First-principles data

Ge–O bond cleavage in Ge(OGeH₃)₂(OH)-OGeH₃ (a cluster model of GeO₂) by HF₂⁻ in aqueous solution, associative pathway, 3 additional explicit waters, etchant concentration 1 mol/L by ωB97M-V/SMD//B3LYP-D4 (remark: this method missed its lab check; the vibrations don't confirm a saddle) -> electronic energy of TS2 (H transfer) relative to the separated reactants -56.7 kJ/mol
the aqueous oxidation of the Zn-Te bond of Zn(OH)(H2O)2-TeH (a cluster model of ZnTe) by Br2, 3 further explicit waters, etchant at 1 mol/L, multistep oxidation by ωB97M-V/SMD//B3LYP-D4 (remark: this method missed its lab check; no saddle was found, so a constrained structure stands in for it; includes the metal's uptake of water; the metal may hold too few waters) -> second-transition-state electronic energy ΔE measured from the isolated reactants (Br–Br bond scission) -166.7 kJ/mol, electronic energy of the third transition state (formation of the Te–Br bond) with respect to the isolated reactants -206.8 kJ/mol
aqueous reaction in which HCl breaks the Sn-O bond of the Sn(CH₃)₂(OH)-OSn(OH)₂CH₃ cluster (a model for a tin-oxo metal oxide resist), reactants plus 3 explicit H2O, preformed etchant complex conc. 1 M, incoming group attaches to the metal first by ωB97M-V/SMD//B3LYP-D4 (remark: this method missed its lab check; no saddle was found, so a constrained structure stands in for it; includes the metal's uptake of water; the metal may hold too few waters; forms with a further bridge, which can be much lower, were left out) -> electronic energy of TS2 (Sn-O bond cleavage) relative to the separated reactants -95.1 kJ/mol
aqueous cleavage of the Si-Ge bond of SiH-Ge at a corner of a ten-atom cage cut from silicon and capped with H, as on a (111) face, with Si elsewhere (a cluster model of SiGe) by water, 3 additional explicit water molecules, pure water, associative mechanism by ωB97M-V/SMD//B3LYP-D4 (remark: this method missed its lab check; no saddle was found, so a constrained structure stands in for it) -> electronic energy of TS2 (Si-Ge bond cleavage) relative to the separated reactants 78.7 kJ/mol